Simulation summary

We ran LDA on the monoclinic TaNbCo2(010) surface (space group P21/m, No. 11) (7.8 Å film) and found that its density of states within about 0.2 eV of the Fermi level is 1.008 states/eV per atom. We ran r2SCAN+rVV10 on the tetragonal WFe2Ni(100) surface (space group I-4m2, No. 119) (3.6 Å film) and found that its density of states within about 0.2 eV of the Fermi level is 0.789 states/eV per atom, its spin polarisation near the Fermi level is -37.30 % and its largest spin moment on one atom is 3.109 μB. We ran r2SCAN on TiPt3 (space group I4/mmm) and found that its density of states within about 0.2 eV of the Fermi level is 0.536 states/eV per atom and its mean Fermi velocity is 3.789 10⁵ m/s. When the (101) surface of Sc3RuPd2 (space group P4/mmm) (9.2 Å film) is calculated with vdW-DF3-opt2, the density of states within about 0.2 eV of the Fermi level is 0.658 states/eV per atom. We ran r2SCAN on the rhombohedral Pt3Ag2(10-11) surface (space group R-3m, No. 166) (9.6 Å film) and found that its density of states within about 0.2 eV of the Fermi level is 0.908 states/eV per atom. When the (110) surface of Mg8Au3Sn2 (space group Cmmm) (7.6 Å film) is calculated with r2SCAN, the density of states within about 0.2 eV of the Fermi level is 0.463 states/eV per atom. When the (001) surface of Zr6N2O (space group Pnnm) (4.9 Å film) is calculated with PBEsol, the density of states within about 0.2 eV of the Fermi level is 0.650 states/eV per atom. We ran r2SCAN+D3(BJ)-ATM+SOC on tetragonal BaAg2InSe4 (space group I-42m, No. 121) and found that its density of states within about 0.2 eV of the Fermi level is 0.330 states/eV per atom.